In6PAs5 (space group No. 156) by DFT-LDA (remark: without LO-TO splitting) -> highest Γ-point phonon frequency 317 cm-1